Ga₃Au₃Y (P2₁/m); r2SCAN; N_4d(EF) of Y in states/(eV·Y atom) 0.64; N_5d(EF) of Au in states/(eV·Au atom) 0.094; N_4s(EF) of Ga in states/(eV·Ga atom) 0.081; N_4p(EF) of Ga in states/(eV·Ga atom) 0.38